Computed values

amorphous SiO$_{2}$ film surface with an areal OH density of 4.1/nm², HfCl4 adsorbed on a full inhibitor layer of 1,2,4-triazole (bound by triazole + OH* → C2H2N3* + H2O; 3.4 per nm²), 1.45 nm² surface unit cell, gas-phase pressure of 10 Pa by transition-state theory on HSE06-D3(BJ)//r2SCAN+rVV10 (remark: not checked against measurements; one patch of a glass that a learned potential made; the slab has a lower form; with estimated vibrations) => log10 of the equilibrium fractional coverage by the intact molecule, ignoring reactions (250 °C) 0.0